Simulation summary

[r²SCAN+rVV10] CsSmZnTe₃ [No. 63], (011) surface, Zn-terminated, with 2 Te beneath, from the bulk band edges (remark: 4f levels left out): EA = 3.36 eV
[r²SCAN+rVV10] Cd₂Zn₂TeSe₃ [No. 5], (11-1) surface, Te-terminated, with CdZn beneath, from the bulk band edges: valence band maximum below the vacuum level = 5.80 eV
[r2SCAN] monoclinic hafnia, calcium–tungsten defect pair (Ca_Hf–W_Hf) (remark: the host may rearrange around Ca_Hf–W_Hf(+3); the host may rearrange around Ca_Hf–W_Hf(+2)): (3+/2+) CTL above the VBM = -0.30 eV
[r²SCAN+rVV10] GeₓPb₁₋ₓSe (x = 0.875) [No. 62], random alloy: volume = 24.4 Å3/atom
[r2SCAN] La₂Cu₀.₂₅Pd₀.₇₅O₄ [No. 139], random alloy: mean nearest-neighbour Cu–O distance = 1.98 angstrom, mean nearest-neighbour Pd–O distance = 2.06 angstrom
[r2SCAN] SrZn11 [I41/amd], (101) surface, ending in half a plane of Zn over 2 Zn: surface relaxation Δz of the outer Zn atoms (relative to the slab center, outward positive) = -0.05 angstrom
[r²SCAN+rVV10 with HSE06 band edges] MgGa₂Se₂S₂ [No. 166], antisite selenium on the sulfur sublattice: (+/0) CTL above the VBM = 0.39 eV, (+/0) CTL below the CBM = 1.99 eV
[HSE06] corundum (aluminum oxide), lanthanum–hydrogen defect pair (La_Al–Hᵢ): metastable (+/0) CTL above the VBM = 6.50 eV, metastable (+/0) CTL below the CBM = 1.61 eV, metastable (0/−) CTL above the VBM = 4.79 eV, metastable (0/−) CTL below the CBM = 3.32 eV
[r²SCAN+rVV10 with HSE06 band edges] GST124 [No. 160], germanium interstitial, under the most favorable growth conditions for the defect (remark: further charges may be stable): ΔEf(q = +4) with the Fermi energy at the VBM = 2.05 eV, ΔEf(q = +3) with the Fermi energy at the VBM = 1.76 eV, ΔEf(q = +2) with the Fermi energy at the VBM = 1.50 eV, ΔEf(q = -1) with the Fermi energy at the VBM = 2.71 eV, ΔEf(q = -2) with the Fermi energy at the VBM = 2.72 eV
[HSE06] C₇H₅LaO₇S [No. 2], (1-10) surface, terminated by 2 H (out of 3 H), with H (out of 3 H) and CHO₂ beneath, from the bulk band edges: valence band maximum below the vacuum level = 6.50 eV
[HSE06] gallium(III) telluride [No. 9], samarium substitutional on gallium, Wyckoff position 4a (0, 0.09, 0) (remark: 4f levels left out): (0/2−) CTL above the VBM = 1.26 eV, (0/2−) CTL below the CBM = 0.08 eV
[r2SCAN] sodium metathioborate [No. 167], (10-11) surface, S-terminated, with BS beneath, from the bulk band edges: valence band maximum below the vacuum level = 6.09 eV